compound & symmetry & case & theory & result \\
\hline
CrNb$_{4}$N$_{5}$(001) surface & I4/m, No. 87 & 8.6 Å thick film & HSE06 & average DOS within approximately ±0.2 eV of the Fermi level 0.235 states/eV per atom; spin polarisation of the electronic states near the Fermi level -6.05 %; largest local magnetic moment (spin contribution) 3.285 Bohr magnetons \\
PtMg$_{4}$Si$_{2}$(11$\bar{2}$0) surface & R$\bar{3}$m, No. 166 & 11.0 Å thick film & PBEsol & average DOS within approximately ±0.2 eV of the Fermi level 0.452 states/eV per atom \\